DFT results

When MgO (space group Fm-3m) is calculated with r2SCAN, the net magnetic moment μ is 0.0 Bohr magnetons per atom.
When tetragonal BaZrN<sub>2</sub> (space group P4/nmm) is calculated with PBEsol, the net magnetic moment μ is 0.0 Bohr magnetons per atom.
When β-Si3N4 (space group P63/m) is calculated with DD-r2SCANH, the E<sub>g</sub>^dir − E<sub>g</sub> (DD-r2SCANH) is 0.25 eV.
We ran r2SCAN on V<sub>Cd</sub><sup>0</sup> in monoclinic Cd<sub>3</sub>ZnP<sub>8</sub> (space group P2<sub>1</sub>) and found that its ΔM<sub>tot</sub> per vacancy is 1.93 μ_B.
We ran HSE06 on PbBi2Te7 (space group P-3m1) and found that its theoretical direct gap E<sub>g</sub>^dir is 0.83 eV.
We ran HSE06 on orthorhombic SrGdSiN<sub>3</sub> (space group Cmce) and found that its theoretical E<sub>g</sub> is 3.1 eV.
We ran r2SCAN on triclinic Ca<sub>13</sub>Pb<sub>2</sub>Ti<sub>15</sub>Tc<sub>2</sub>O<sub>48</sub> (001) (space group P1) and found that its surface energy γ is 1.1 J m⁻².
Measurements on EuO (Fm-3m) find a band gap of 1.12 eV (rocksalt, 298 K). When cubic europium monoxide (EuO) (space group Fm-3m) is calculated with r2SCAN, the theoretical E<sub>g</sub> is 0.0 eV.